Computed values

Compound & Symmetry & System & Functional & Remark & Result \\
\hline
the reaction CH3F* → CH3* + F* on Mo(110) & - & - & optB88-vdW//rev-vdW-DF2 & not checked against measurements & reaction energy at infinite separation of the adsorbed species -2.24 eV \\
(Mg, Zr)-codoped w-AlN with Mg on 8.33% and Zr on 8.33% of cation sites & - & (0001)-oriented film at +3% biaxial strain, single Al$_{40}$Mg$_{4}$Zr$_{4}$N$_{48}$ special quasirandom structure & DFT (r2SCAN) & the same calculation in r2SCAN+rVV10 missed its lab check & electronic dielectric constant in the basal plane 4.63; out-of-plane optical dielectric constant (parallel to c) 4.85 \\
amorphous In-Ga-Zn-O (In:Ga:Zn = 2:1:3) & - & In atom (neighbours O at 2.08, 2.10, 2.14, 2.16 and 2.16 Å; nearest metal Zn at 2.93 Å; 5.45 Å from the defect) at an O vacancy (charge +1; the missing O was bonded to 2 In and 2 Zn; nearest metals In at 1.8 Å, Zn at 1.8 Å, Zn at 2.4 Å, In at 2.4 Å and Zn at 3.7 Å) & DFT (r2SCAN) & not checked against measurements; a learned potential made the glass; it may ionize in a larger cell; this method's Ga and In couplings were 30 to 70% too small in two measured radicals; the isotropic part lacks core polarization; this form is never the stable one in HSE06 & ¹¹⁵In hyperfine tensor average (A$_{xx}$ + A$_{yy}$ + A$_{zz}$)/3 58.0 MHz; ¹¹⁵In hyperfine interaction along the principal axis of weakest coupling 54.9 MHz; second-strongest principal hyperfine coupling to the indium-115 nucleus 55.5 MHz; principal value of A(¹¹⁵In) with the largest magnitude 63.5 MHz \\
nitrided SiO2 on Si0.75Ge0.25(110) strained to Si & - & Si atom (bonded to 1 H at 1.49 Å, 2 Si at 2.33 to 2.36 Å and 1 Ge at 2.38 Å; 0.7 Å into the Si0.75Ge0.25 from the interface) in a stack & HSE06 ΔSCF & atoms' shifts narrowly missed their lab check; one small model of the interface; the frozen core made Si's shifts 12% too large in test molecules & ΔBE(Si 2p) vs. the Si$_{0.75}$Ge$_{0.25}$ interior mean -0.03 eV \\
isolated system of one neutral argon atom and one neutral barium atom & - & most stable electronic state found within the spin-unrestricted approach & scalar-relativistic r2SCAN & - & expectation value of S² at a separation of 0.6 Å 0.00; expectation value of S² at a separation of 0.7 Å 0.00; expectation value of S² at a separation of 0.8 Å 0.00; expectation value of S² at a separation of 0.9 Å 0.00; expectation value of S² at a separation of 1 Å 2.03; expectation value of S² at a separation of 1.1 Å 6.01 \\
ZnInGaO4 & R3m & Sn on In's site & DD-RSH-CAM & a further charge may be stable; this method missed its lab check & highest thermodynamically stable charge state 1 e; minimum stable charge state 0.00 e \\
perovskite phase of SrTiO$_{3}$ & - & pseudomorphic (001) layer on SrVO$_{3}$, I4cm symmetry & r2SCAN+rVV10 & not checked against measurements & Ti effective coordination number 5.8; maximum atomic displacement of Ti relative to its ideal position 0.11 Å; maximum atomic displacement of O relative to its ideal position 0.23 Å \\
hydroxylated MgO(111), with 13.1 bridging OH per nm² & - & C atom (in C2F3O2; bonded to 3 F and C) of the adsorbed product of the step OH* + CF3COOH → O2CCF3* + H2O, coverage 1.09 per nm² & r2SCAN on r2SCAN+rVV10 geometries & the product may have lower forms; less sure, as electrons probably drifted into a level that the hole pulls down & QTAIM charge of C in the presence of the core hole, including the hole's charge 0.93 e; increase in the adsorbate's Bader electron population with the core hole (an overestimate of the charge transfer) 0.12 \\
Ru (0001), bare & - & reaction HfCl4 → HfCl3* + Cl* at a full inhibitor layer of benzotriazole (bound by benzotriazole → C6H5N3*; 1.9 per nm²), less one molecule per cell,, cell footprint 1.57 nm², gas pressure set to 10 Pa & transition-state theory on optB88-vdW//r2SCAN+rVV10 & not checked against measurements; with estimated vibrations & k$_{B}$ T² d ln k/dT for the reaction from the adsorbed state at 250 °C 0.13 eV; log10 of the surface reaction rate constant relative to the adsorbed state, k in s⁻¹, T = 250 °C 11.9; log10 of the backward rate constant (s⁻¹) at 250 °C 12.3; log10 of the site-normalised forward rate (s⁻¹) at 250 °C, reverse step neglected 4.1 \\
bare WC(0001), ending in W & - & reaction Ru(EtCp)2 → C14H17Ru* + H* (by C-H scission; Ru(EtCp)2 = bis(ethylcyclopentadienyl)ruthenium) at a full inhibitor layer of aniline (bound by aniline → C6H6N* + ½ H2; 3.4 per nm²), less one molecule per cell,, cell footprint 0.88 nm², gas pressure set to 10 Pa & transition-state theory on r2SCAN+rVV10 & not checked against measurements; assumes that the H is carried off; crowded by its periodic images; with estimated vibrations & log10 of the site-normalised net rate (s⁻¹) at 150 °C, parallel reactions not considered 4.2; log10 of the site-normalised net rate (s⁻¹) at 250 °C, parallel reactions not considered 4.1; log10 of the site-normalised net rate (s⁻¹) at 350 °C, parallel reactions not considered 4.1 \\
reaction HMe-amd* → Me-amd* + H* on CoSi2(111) & - & HMe-amd: N,N'-dimethylacetamidine, Me-amd: N,N'-dimethylacetamidinate & non-spin-polarized r2SCAN+rVV10//rev-vdW-DF2 in VASP & the same calculation in rev-vdW-DF2 missed its lab check; these minima needn't be the lowest & E$_{a}$ (forward, from the last local minimum before the TS) 0.462 eV; reverse activation barrier from the local minimum immediately after the transition state 0.215 eV \\
gas-phase dissociative ionization e⁻ + Ga(iPr) → Ga + iPr⁺ + 2 e⁻ & - & - & B2GP-PLYP-D3(BJ)//ωB97X-D3(BJ) & not checked against measurements & thermodynamic energy threshold E$_{thr}$ at 0 K 9.59 eV \\
amorphous SiCN:H dielectric whose H atomic fraction is 39% (represented by Si$_{36}$N$_{22}$C$_{28}$H$_{54}$) & - & one NO molecule, bottleneck geometry for a single cell: centre to nearest atom of the empty glass 1.95 Å, shortest guest–glass separation N···H 2.12 Å & r2SCAN on r2SCAN+rVV10 geometries & not checked against measurements; the glass is a bond-switching model; the search can miss sites where the gas takes an electron or reacts & E$_{a}$ for permeation (highest transition state on the easiest route through the glass vs. the free gas) 0.40 eV; overall diffusion barrier along the optimal minimum-energy path (MEP) through the glass, referenced to the lowest-energy site 0.47 eV \\
α-cristobalite SiO$_{2}$(101) surface with 4.9 single silanols/nm² & - & etch step (*O)3Si(OH) + HCOOH(g) → (*O)2Si(OCHO)(OH) + *OH (HCOOH breaking the Si-O back bond), simulation box with 1.63 nm² in-plane area & transition-state theory on HSE06-D3(BJ)//r2SCAN+rVV10 with a CCSD(T) cluster correction & r2SCAN+rVV10 missed its lab check on barriers & log10(r/s⁻¹) for barrier crossing per vacant site from the gas at 1 Torr and 250 °C -9.2; log10(r/s⁻¹) for barrier crossing per vacant site from the gas at 1 Torr and 600 °C -5.3; log₁₀ of the surface reaction rate constant k (s⁻¹) from the adsorbed state at 25 °C -16.9; log₁₀ of the surface reaction rate constant k (s⁻¹) from the adsorbed state at 250 °C -4.5; log₁₀ of the surface reaction rate constant k (s⁻¹) from the adsorbed state at 600 °C 2.1 \\
decomposition of chemisorbed or physisorbed SiF$_{3}$I to surface-bound SiF$_{3}$ and I on Ni/Si-terminated NiSi(111) & - & - & RPBE//rev-vdW-DF2 & not checked against measurements & reaction energy at infinite separation of the adsorbed species -1.40 eV \\
Ta(NMe2)5 adsorbed on bare anatase TiO2(101) & - & adsorbed as the whole molecule, 0.52 per square nanometre & r2SCAN+rVV10 & not checked against measurements & adsorption energy, negative when adsorption is favourable -1.50 eV \\
dissociation of adsorbed BH$_{2}$Cl into adsorbed BH$_{2}$ and Cl on Rh(211) & - & - & r2SCAN+rVV10//rev-vdW-DF2 & the same calculation in rev-vdW-DF2 missed its lab check; the slab's lower magnetic state isn't used & reaction barrier measured from the adsorbed reactant 0.26 eV; saddle-point energy with respect to the gaseous reactant -2.66 eV \\
5-cation-layer free-standing (111) slab of cubic P-43m ZrO$_{2}$ & - & exchange of one O for 2 F on both faces, 2 per face per 45 Å² cell & LDA on r2SCAN+rVV10 geometries & not checked against measurements; the film left that phase as it relaxed, and what it became depends on the search; the bare film was held to its symmetry & formation energy of the F-substituted slab from the clean slab and HF with loss of H$_{2}$O, per O replaced by 2 F (negative if favourable) -2.207 eV \\
gas-phase dissociative electron attachment e⁻ + RhCp(C2Me2) → Rh(C2Me2)⁻ + Cp & - & C2Me2: 2-butyne & PBE0-D3(BJ)//ωB97X-D3(BJ) & not checked against measurements & thermodynamic energy threshold E$_{thr}$ at 0 K 3.35 eV \\
amorphous In-Zn-O with In:Zn = 2:1 & - & O atom (bonded to 3 In and 1 Zn; 2.41 Å from the defect) at interstitial H (charge +1; as a hydroxyl; nearest metals In at 2.6 Å, In at 2.6 Å, Zn at 2.7 Å, Zn at 2.8 Å and Zn at 3.0 Å) & LAK on r2SCAN geometries & such values missed their lab check; a learned potential made the glass; includes a lasting rearrangement of the glass & oxygen-17 quadrupolar coupling C_Q -1.85 MHz \\
disordered RuO$_{2}$ adlayer on Ru(0001) with surface OH coverage of 3.8 per nm² (model of native RuOx on Ru) & - & reaction SiMe2(NMe2)2 → SiC6H18N2(H)* (in which the surface's O-H bond parts, with what it took from the surface in brackets; SiMe2(NMe2)2 = bis(dimethylamino)dimethylsilane), 1.57 nm² of surface per supercell & r2SCAN+rVV10 & not checked against measurements; one patch of a glass that a learned potential made & E(adsorbed products) − E(separated reactants) -1.72 eV \\
tetragonal Mo$_{2}$N & - & at the r2SCAN equilibrium geometry & r2SCAN + spin-orbit coupling + Boltzmann transport with a constant relaxation time & the same calculation in r2SCAN missed its lab check on Hall coefficients for a constant mean free path; the lattice has imaginary phonons at 295 K in one or more functionals & low-field Hall coefficient R$_{0}$ for H ∥ a at T = 295 K -0.997 ×10⁻¹⁰ m³/C; ordinary weak-field Hall coefficient at 295 K with the field along the c axis (negative for electron-like carriers) -1.30 ×10⁻¹⁰ m³/C; orientation-averaged normal Hall coefficient at 295 K (low field, negative for n-type conduction) -1.10 ×10⁻¹⁰ m³/C \\
Si(100)-(2×1):Cl with Cl–Si–Si–Cl dimers & - & C atom (bonded to 3 H and C) of intact adsorbed BuNH2, θ = 0.85 nm⁻² & r2SCAN on r2SCAN+rVV10 geometries & - & Bader effective charge of carbon in the ground state 0.00 e; QTAIM charge of C in the presence of the core hole, including the hole's charge -1.08 e; increase in the adsorbate's Bader electron population with the core hole (an overestimate of the charge transfer) 0.08 \\
gas-phase reaction BiMe2(OEt) → BiMe2 + OEt & - & - & a collision-limit estimate on CCSD(T)//PBE0-D3(BJ) & not checked against measurements & log₁₀ of the upper-bound high-pressure-limit rate coefficient in s⁻¹ at 200 °C -9.1; log₁₀ of the upper-bound high-pressure-limit rate coefficient in s⁻¹ at 300 °C -4.1; log₁₀ of the upper-bound high-pressure-limit rate coefficient in s⁻¹ at 400 °C -0.6 \\
Pt & Fm-3m & free-standing 0.44 nm diameter [100] nanowire, 4 atoms per unit cell & r2SCAN on rescaled PBEsol geometries & not checked against measurements & energy per atom relative to the bulk crystal at 0 K 2.096 eV per atom; energy relative to bulk, normalised to the nominal surface area (T = 0 K) 2.44 J/m^2 \\
gas-phase reaction Fe(CO)4(NCMe) → Fe(CO)3(NCMe) + CO & - & NCMe: acetonitrile & r2SCAN-D4//PBE0-D3(BJ) & this method missed its lab check; a ground state's spin is unsure & BDE at 298 K 138.7 kJ/mol \\
zinc-blende CdS & F-43m & interstitial F, with the pure elements as reservoirs & hybrid DFT (HSE06) & a lower state may be missing; not checked against measurements & formation energy for E$_{F}$ in the middle of the band gap -1.64 eV; favoured charge state with the Fermi energy at the middle of the band gap -1 e; E$_{form}$ at the VBM (q = +1) -1.61 eV; E$_{form}$ at the VBM (q = -1) -0.59 eV \\
cubic BN & - & Sb at the B position, q = +1, 1 unpaired spin, defect density 1e20 cm⁻³, without phonon-carrier scattering & PBEsol (partly with r2SCAN force constants) + T-matrix and Boltzmann transport & the same calculation in r2SCAN missed its lab check on dopants that give free carriers; the defect's scattering is probably a little low; leaves out scattering by the defect's spin or reorientation; from a small supercell, whose images affect the defect strongly & mode-averaged phonon-defect scattering rate at 3 THz with only the interatomic force constants (IFCs) perturbed 0.90 ns⁻¹; mode-averaged phonon-defect scattering rate at 4 THz with only the interatomic force constants (IFCs) perturbed 3.4 ns⁻¹; mode-averaged phonon-defect scattering rate at 6 THz with only the interatomic force constants (IFCs) perturbed 38 ns⁻¹; mode-averaged phonon-defect scattering rate at 8 THz with only the interatomic force constants (IFCs) perturbed 310 ns⁻¹; mode-averaged phonon-defect scattering rate at 12 THz with only the interatomic force constants (IFCs) perturbed 160 ns⁻¹; mode-averaged phonon-defect scattering rate at 16 THz with only the interatomic force constants (IFCs) perturbed 130 ns⁻¹ \\
the reactant complex of the gas-phase reaction Al(CH3)3 + Si(NH2)(OSiH3)3 → Al(CH3)2(NH2) + Si(CH3)(OSiH3)3 & - & singlet; second reactant: a molecular model of an amino group on oxide; surface modeled: silicon oxynitride & PBE0-D3(BJ)//ωB97X-D3(BJ) & not checked against measurements & relative enthalpy ΔH at 298 K (isolated reactants taken as zero) -91.5 kJ/mol \\
zinc blende Al0.67Sc0.33N with Ti on 18.8% of the cation sites and compensating vacancies on 6.25% of the cation sites & - & stress-free, one quasi-random Al20Sc16Ti9N48 cell & r2SCAN+rVV10 & not checked against measurements & unit-cell dimension a 4.570 Å \\
O-vacancy defect in a-In-Ga-Zn-O of metal composition In:Ga:Zn = 4:2:3 (atomic) & - & averaged across samples & hybrid DFT (HSE06) & a learned potential made the glass; not checked against measurements & long-range migration barrier from the lowest-energy site, charge state +2 1.46 eV \\
the reactant complex of the gas-phase reaction Hf(CH3O)3Cp + Si(OH)(NH2)3 → Hf(OSi(NH2)3)(CH3O)3 + CpH & - & singlet; second reactant: a molecular model of a silanol on nitride; surface modeled: silicon nitride & PW6B95-D3(BJ)//ωB97X-D3(BJ) & not checked against measurements & relative enthalpy ΔH at 298 K (isolated reactants taken as zero) -64.7 kJ/mol \\